We ran r²SCAN on RhAl in Pm-3m (in shear on (110) along [001], other stresses relaxed) and found that its interatomic distance of the most elongated Rh-Al neighbor pair at 17.5% applied shear strain is 2.861 Å.